Computed values

Al4P3As (No. 160)
functional: HSEsol
calculated bandgap: 1.9 eV

Sc8AlInN10 (No. 166)
functional: WC
calculated bandgap: 0.3 eV

La3Ta2N3O4 (No. 119), -2.25% axial strain along [110] at fixed cross-section
functional: DFT (r2SCAN)
calculated bandgap: 0.0 eV

CuGaO2 (No. 160), uniaxial [1-100] strain of +0.5%
functional: DFT (PBEsol)
calculated bandgap: 0.0 eV
experimental value: unstrained CuGaO2 (delafossite): optical gap = 3.6 eV (direct absorption edge)

NaMnBi (No. 129)
functional: DFT (r2SCAN)
calculated bandgap: 0.8 eV

Si7C6Ge (No. 160), P = 8 GPa
functional: DFT-LDA
calculated bandgap: 0.0 eV

ZrTi3O8 (No. 10), (100)-plane biaxial strain: +3%, cell clamped out of plane
functional: DFT (PBEsol)
calculated bandgap: 1.7 eV

Ta2O5 (No. 65), uniaxial [010] strain of +2.4%
functional: HSE06@PBE
calculated bandgap: 4.1 eV
experimental value: unstrained Ta2O5 (phase not stated): band gap = 4.0 eV (approximate)

AgGaSeTe (No. 156), uniaxial [0001] strain of -1.6%
functional: DFT (PBEsol)
calculated bandgap: 0.0 eV

Ge5Si3 (No. 25)
functional: DFT (PBE)
calculated bandgap: 0.5 eV

Ti4C3N (No. 166), -1.5% (0001) biaxial strain
functional: DFT (PBE)
calculated bandgap: 0.0 eV

TaTiCN (No. 160)
functional: AM05
calculated bandgap: 0.0 eV

MnB2 (No. 191), +3% (0001) biaxial strain
functional: DFT-LDA
calculated bandgap: 0.0 eV
experimental value: unstrained MnB2 (P6/mmm): band gap = 0 eV (a metal, no gap)

Ge3P4 (No. 159)
functional: PBEsol0
calculated bandgap: 1.4 eV

AlB2N2P (No. 156)
functional: GW (G0W0 from PBE)
calculated bandgap: 1.9 eV

In2GaAlN4 (No. 8)
functional: hybrid DFT (HSE06)
calculated bandgap: 1.8 eV

InGaSe2 (No. 130)
functional: DFT (PBEsol)
calculated bandgap: 0.0 eV

SnSiC2 (P3m1), -2% uniaxial strain along [0001]
functional: PW91
calculated bandgap: 0.9 eV

Cs2Cd2I3Br3 (No. 166)
functional: DFT (PBEsol)
calculated bandgap: 0.0 eV

anatase TiO2 (I41/amd), +1% uniaxial strain along [001]
functional: GW (G0W0 from PBE)
calculated bandgap: 3.7 eV
experimental value: unstrained TiO2 (anatase, I41/amd): band gap = 3.2 eV

ZnAl2O4 spinel
functional: PBE0@PBE
calculated bandgap: 6.4 eV

Mo2Ir (Fm-3m), on the lattice of Mo2Co
functional: DFT-LDA
calculated bandgap: 0.0 eV

Al2SeS, two-dimensional (2D) nanosheet
functional: HSE06@PBE
calculated bandgap: 2.8 eV

SnSi5C4Ge2 (No. 156), +3% (10-10) biaxial strain
functional: DFT (PBE)
calculated bandgap: 0.0 eV

Sr2ZrFeO6 (No. 225)
functional: DFT-LDA
calculated bandgap: 0.0 eV

4H-SnSe2
functional: GW (G0W0 from PBE)
calculated bandgap: 1.0 eV
experimental value: SnSe2 (phase not stated): band gap = 1.0 eV (indirect, bulk)

KLaHf2O6 (No. 225)
functional: HSE06@PBE
remark: doubtful
calculated bandgap: 6.3 eV

K4ZnAsP (No. 160), +3% axial strain along [11-20] at fixed cross-section
functional: PBE0@PBE
calculated bandgap: 2.0 eV

rhombohedral KNbO3 (No. 160)
functional: GW (G0W0 from PBE)
calculated bandgap: 3.8 eV

AgMn4O8 (No. 166), +2.4% axial strain along [11-20] at fixed cross-section
functional: DFT (PBEsol)
calculated bandgap: 0.0 eV

Ta2WGe6 (No. 21), uniaxial [100] strain of -4.5%
functional: WC+SOC
calculated bandgap: 0.0 eV

Cd2SeTe (No. 156), +3% (0001) biaxial strain
functional: GW (G0W0 from PBE)
calculated bandgap: 0.7 eV